Calculated properties

Crystal & Space group & System & Theory & Remark & Result \\
\hline
LiNiOS(11-20) & P3m1 & 7.5 Å slab & BLYP & - & D(E) averaged from about 0.2 eV below to about 0.2 eV above E_F 0.710 states/eV per atom \\
VO2 & - & (100) surface slab, approximately 9 Å thick, with S on the outermost O sites & DFT-PBEsol & - & D(E) averaged from about 0.2 eV below to about 0.2 eV above E_F 0.404 states/eV per atom; spin polarization near E_F 78.20 %; largest local magnetic moment (spin contribution) 1.396 μB \\
Au2Cu & P-3m1 & (0001) surface, 19.8 Å film & LDA (VWN) & doubtful: the k-mesh, or the interpolation on it, may be too coarse & D(E) averaged from about 0.2 eV below to about 0.2 eV above E_F 0.292 states/eV per atom \\
CaFe2PAs(100) & I4mm & 5.9 Å slab & DFT (LDA) & doubtful & D(E) averaged from about 0.2 eV below to about 0.2 eV above E_F 0.988 states/eV per atom \\
Co2FeAl(110) & Fm-3m & 6.0 Å slab & DFT-PBEsol & - & D(E) averaged from about 0.2 eV below to about 0.2 eV above E_F 0.815 states/eV per atom; spin polarization near E_F -41.67 %; largest local magnetic moment (spin contribution) 2.704 μB \\
LiCd & R-3m & - & DFT-PBEsol & - & D(E) averaged from about 0.2 eV below to about 0.2 eV above E_F 0.361 states/eV per atom; mean Fermi velocity ⟨v_F⟩ 9.767 10⁵ m/s \\
VW2CN2 & Amm2 & - & DFT-PBEsol & - & D(E) averaged from about 0.2 eV below to about 0.2 eV above E_F 0.341 states/eV per atom \\
Pt & - & - & DFT-PBEsol & - & D(E) averaged from about 0.2 eV below to about 0.2 eV above E_F 1.897 states/eV per atom; mean Fermi velocity ⟨v_F⟩ 4.117 10⁵ m/s \\
Ca2CuO2Br2 & I4/mmm & - & RPBE & - & D(E) averaged from about 0.2 eV below to about 0.2 eV above E_F 0.127 states/eV per atom \\
Mo & Im-3m & (110) surface, 15.4 Å film & DFT-PBEsol & - & D(E) averaged from about 0.2 eV below to about 0.2 eV above E_F 0.766 states/eV per atom \\
hexagonal Laves phase ZrOs2(10-10) & - & 13.4 Å slab & DFT-PBEsol & - & D(E) averaged from about 0.2 eV below to about 0.2 eV above E_F 1.134 states/eV per atom \\
MnP-type NiSi(100) & - & 15.3 Å slab & DFT-PBE & - & D(E) averaged from about 0.2 eV below to about 0.2 eV above E_F 0.428 states/eV per atom \\
MnFe2 & Fmmm & - & DFT-PBEsol & - & D(E) averaged from about 0.2 eV below to about 0.2 eV above E_F 1.193 states/eV per atom; mean Fermi velocity ⟨v_F⟩ 3.037 10⁵ m/s; spin polarization near E_F 42.69 %; largest local magnetic moment (spin contribution) 2.037 μB \\
NiAl4 & R-3m & (10-11) surface, 9.8 Å film & DFT-PBE & - & D(E) averaged from about 0.2 eV below to about 0.2 eV above E_F 0.457 states/eV per atom \\
orthorhombic PtSi & Pnma & (001) surface, 11.9 Å film & DFT-PBEsol & - & D(E) averaged from about 0.2 eV below to about 0.2 eV above E_F 0.318 states/eV per atom \\
Ta(110) & Im-3m & 4.6 Å slab & DFT (LDA) & - & D(E) averaged from about 0.2 eV below to about 0.2 eV above E_F 1.471 states/eV per atom \\
rutile WO2(100) & P42/mnm & 15.0 Å slab & AM05 & - & D(E) averaged from about 0.2 eV below to about 0.2 eV above E_F 0.243 states/eV per atom \\
CaBi2 & Cmcm & - & DFT-r2SCAN & - & D(E) averaged from about 0.2 eV below to about 0.2 eV above E_F 0.319 states/eV per atom \\
ZrGa3(100) & I4/mmm & 9.7 Å slab & DFT-PBE & - & D(E) averaged from about 0.2 eV below to about 0.2 eV above E_F 0.614 states/eV per atom \\
AgCuIn4 & I422 & (100) surface, 10.1 Å film & DFT-PBEsol & - & D(E) averaged from about 0.2 eV below to about 0.2 eV above E_F 0.488 states/eV per atom \\
RuTi & - & (110) surface slab, approximately 9 Å thick, with Ta on the outermost Ti sites & DFT-r2SCAN & - & D(E) averaged from about 0.2 eV below to about 0.2 eV above E_F 0.531 states/eV per atom \\
Mg2LaNi(001) & Cmcm & 8.2 Å slab & DFT (LDA) & - & D(E) averaged from about 0.2 eV below to about 0.2 eV above E_F 0.725 states/eV per atom \\
NiAs-type BiNi(10-10) & P63/mmc & 14.2 Å slab & PW91 & - & D(E) averaged from about 0.2 eV below to about 0.2 eV above E_F 0.719 states/eV per atom \\
Hf2TiMoC4(010) & C2/m & 7.9 Å slab & DFT-PBEsol & - & D(E) averaged from about 0.2 eV below to about 0.2 eV above E_F 0.331 states/eV per atom \\